DFT results

orthorhombic intermetallic Nb3CuAu2Zn6 (space group Cmmm, no. 65) (-1.2% [010] uniaxial strain) was studied in optB88-vdW, where its density of states N(E) averaged over approximately E_F ± 0.4 eV equals 0.411 states/eV per atom.
Within r2SCAN+rVV10, Cu2PdSn (space group P4/mmm) is found to have a density of states N(E) averaged over approximately E_F ± 0.4 eV of 0.359 states/eV per atom.
tetragonal Hf3Se2 (hafnium selenide) (space group I4/mmm, no. 139) was studied in optB88-vdW, where its density of states N(E) averaged over approximately E_F ± 0.4 eV equals 0.384 states/eV per atom.
Within vdW-DF-C09, orthorhombic intermetallic LaLu2Ga2 (space group Fmmm, no. 69) is found to have a density of states N(E) averaged over approximately E_F ± 0.4 eV of 0.837 states/eV per atom.
Within r2SCAN+D3(BJ)-ATM, monoclinic WTiSn2S8 (tungsten titanium tin sulfide) (space group C2/m, no. 12) is found to have a density of states N(E) averaged over approximately E_F ± 0.4 eV of 0.393 states/eV per atom.
orthorhombic intermetallic ScNi2Zn (space group Immm, no. 71) was studied in HISS, where its density of states N(E) averaged over approximately E_F ± 0.4 eV equals 0.497 states/eV per atom.
monoclinic Sr4MnPdO6 (strontium manganese palladium oxide) (space group C2/m, no. 12) was studied in optB86b-vdW, where its density of states N(E) averaged over approximately E_F ± 0.4 eV equals 0.161 states/eV per atom, its electron spin polarization in an energy window around E_F equals -21.50 % and its highest spin moment of any atom equals 3.137 Bohr magnetons.
Within optB86b-vdW, tetragonal intermetallic Ru3PtCu2Al6 (space group I4mm, no. 107) is found to have a density of states N(E) averaged over approximately E_F ± 0.4 eV of 0.316 states/eV per atom.